LaPtZn$_2$ (space group R3m) / DFT (PBEsol) / bulk modulus 86 GPa
TaW (space group Cmmm) / DFT (PBEsol) / bulk modulus 263 GPa
BaAu2GeTe4 (space group I222) / PET-MAD-S 1.6 (machine-learned potential) (remark: doubtful: it relaxed to a cell whose proportions differ from the given one's by over 8%) / bulk modulus 29 GPa
Li3MgLa2Pd4 (space group C222) / DFT (PBEsol) / bulk modulus 59 GPa
La$_2$LuAlO$_6$ (space group R-3) / PET-OMat-S (machine-learned potential) / bulk modulus 155 GPa
Mg$_3$Zn$_2$S$_4$Te (space group P1) / SevenNet-l3i5 (machine-learned potential) / bulk modulus 54 GPa
CaCu2O4 (space group Pmna) / DFT (PBEsol) / bulk modulus 85 GPa
cubic cadmium(II) telluride, P = 3 GPa / DFT (PBEsol) / bulk modulus 56 GPa; vs measured: CdTe (F-43m) at ambient pressure: bulk modulus = 42.1 GPa